- alpha-KNO₃: r²SCAN calculated band gap 3.51 eV
- triclinic Cu₂Fe₃Nb(PO₄)₆ in P1: r2SCAN+U volume 12.2 Å³/atom